Calculated properties

sapphire (Al2O3), complex formed by substitutional Zr on the Al site and substitutional C on the O site, charge-state-specific ground-state geometry; DD-r2SCAN (remark: the supercell may bias an open shell's anisotropy; not checked against measurements); biaxial strain coefficient of the formation energy, (001) plane, tensile strain positive, charge state q = 0 -461 meV/%; strain sensitivity of the defect formation energy under [100] uniaxial tensile stress, signed minimum over orientations (q = 0) -173 meV/%; strain derivative of the defect formation energy for uniaxial stress along [100] (tensile strain positive), charge state 0, maximum over defect orientations -153 meV/%
α-quartz SiO2 in P3221, Sn on Si's site next to a vacancy of O, in its lowest form at each charge; DD-r2SCAN (remark: the supercell may bias an open shell's anisotropy; not checked against measurements); slope of defect formation energy vs. (001) biaxial tensile strain, charge state -1, Fermi level at VBM -45 meV/%; strain sensitivity of the defect formation energy under [100] uniaxial tensile stress, signed minimum over orientations (q = -1, Fermi level at VBM) -42 meV/%; maximum strain derivative of the defect formation energy over orientations, uniaxial tension along [100], charge state -1, Fermi level at the VBM -2 meV/%
bixbyite In2O3 in Ia-3, Zr on In's site next to interstitial O, in its lowest form at each charge; r²SCAN (remark: the pair may not be bound; the supercell may bias an open shell's anisotropy; not checked against measurements); minimum dE_f/dε over defect orientations for biaxial tensile strain in the (001) plane, q = +2, EF at the VBM -132 meV/%; largest (most positive) strain derivative of the formation energy among defect orientations, (001) biaxial tension, charge state +2, Fermi level at the valence band maximum -66 meV/%; strain sensitivity of the defect formation energy under [110] uniaxial tensile stress, signed minimum over orientations (q = +2, Fermi level at VBM) -68 meV/%; maximum strain derivative of the defect formation energy over orientations, uniaxial tension along [110], charge state +2, Fermi level at the VBM -12 meV/%
hafnon (HfSiO4), substitutional Co on the Hf site, charge-state-specific ground-state geometry; DD-r2SCAN (remark: the supercell may bias an open shell's anisotropy; not checked against measurements); slope of defect formation energy vs. (001) biaxial tensile strain, charge state -2, Fermi level at VBM 2 meV/%; strain sensitivity of the defect formation energy under [100] uniaxial tensile stress, signed minimum over orientations (q = -2, Fermi level at VBM) -6 meV/%; maximum strain derivative of the defect formation energy over orientations, uniaxial tension along [100], charge state -2, Fermi level at the VBM 8 meV/%